Compound, System, Functional, Remark, "Shortest oxygen–titanium distance, from the molecule to the surface [Å]", "Shortest carbon–titanium distance, from the molecule to the surface [Å]", Mo height of the precursor above the pristine layer's top heavy atom [Å], net charge of the adsorbed molecule by Bader charge analysis [e]
"TiN (100), bare", "Mo(CO)6 adsorbed on a full inhibitor layer of N,N-dimethylaniline (bound by PhNMe2 → C8H10N* + ½ H2; 2.2 per nm²), less one molecule per cell,, 1.78 nm² cell", r²SCAN+rVV10, its electronic state is in doubt, 2.11, 2.14, -1.2, -1.29